1. Cd2HgS2Te in P3m1, no. 156: PET-OMat-S (machine-learned potential) (remark: without LO-TO splitting) top optical phonon 272 cm⁻¹